Computed values

formula, symmetry, case, functional, remark, result
tetragonal ZrTiO4, I-4m2, -, DFT (PBE), doubtful, lowest optical phonon at the zone centre (negative if imaginary) -168.6 cm⁻¹
monoclinic CdHg2Zn3Te6, Cm, -, HSE06@PBE, -, computed smallest direct gap 1.121 eV
monoclinic HfTiGe2O8, Pm, "+2.4% uniaxial deformation along [010], cell otherwise fixed", DFT (PBE), doubtful, hole mass (harmonic mean over directions) 3.514 m_e
orthorhombic TaNbN2, Pmm2, -1.2% (100) biaxial strain, DFT (PBE), -, longest distance from Ta to its first shell of neighbours 2.227 Å; strain normal to the (100) plane 0.438 %